DFT results

W2BSi (space group P-6m2) was studied in DFT-PBE, where its DOS within ~0.2 eV of EF equals 0.584 states/eV per atom and its mean carrier speed at the Fermi energy equals 3.823 10⁵ m/s. Within PW91, In2NAs (space group P-4m2) is found to have a DOS within ~0.2 eV of EF of 0.154 states/eV per atom and a mean carrier speed at the Fermi energy of 2.877 10⁵ m/s. Pt₂Si₃ (space group No. 194) was studied in LAK, where its DOS within ~0.2 eV of EF equals 0.253 states/eV per atom. titanium monosilicide (space group No. 65) (under biaxial strain of +3% in the (001) plane) was studied in DFT-PBE, where its DOS within ~0.2 eV of EF equals 0.647 states/eV per atom and its average in-plane stress (tensile positive) equals 5.205 GPa.